[MACE-MPA-0 (machine-learned potential)] Ca₂AlNbO₆ in I4/m, tetragonal: enthalpy of formation = -3.10 eV/atom
[MACE-MPA-0 (machine-learned potential)] TlCdInI₅Br in P1, triclinic: enthalpy of formation = -0.77 eV/atom
[r2SCAN] Sr₂In₂Si₂PN₅ in P1, triclinic: enthalpy of formation = -0.78 eV/atom
[PBEsol] CaIn₄Bi₂ in C2/m, monoclinic: enthalpy of formation = -0.22 eV/atom
[vdW-DF3-opt2] Au₂ZnSnS₄ in I4̄2m, tetragonal: enthalpy of formation = -0.30 eV/atom
[rev-vdW-DF2] Ca₂PtIn in P4/mmm, tetragonal: enthalpy of formation = -0.68 eV/atom
[PBEsol] V₃Ru₂Ir in C2/m, monoclinic: enthalpy of formation = -0.26 eV/atom
[LDA] Au₂AgSn in P4/mmm, tetragonal: enthalpy of formation = -0.09 eV/atom
[PET-OMat-S (machine-learned potential)] ScRuNiGa in F4̄3m, cubic: enthalpy of formation = -0.52 eV/atom
[r2SCAN] Hg₃Zn₄Se₇ in I4̄m2, tetragonal: enthalpy of formation = -0.58 eV/atom
[PBEsol] YSc₂GaN₄ in Pm, monoclinic: enthalpy of formation = -1.40 eV/atom
[PET-MAD-S 1.6 (machine-learned potential)] In₄Al₂N₅As in P3m1, trigonal: enthalpy of formation = -0.37 eV/atom
[PBEsol] YMo₂B₆ in P6/mmm, hexagonal: enthalpy of formation = -0.47 eV/atom
[SevenNet-0 (machine-learned potential)] W₂TaB₂ in P4/mbm, tetragonal: enthalpy of formation = -0.46 eV/atom
[WC] CsRb₂GaF₆ in P1̄, triclinic (remark: doubtful: it includes the strain energy of another functional's geometry): enthalpy of formation = -2.93 eV/atom
[PET-OMAD-S (machine-learned potential)] Cd2GeSiP4 in I-4: enthalpy of formation = -0.15 eV/atom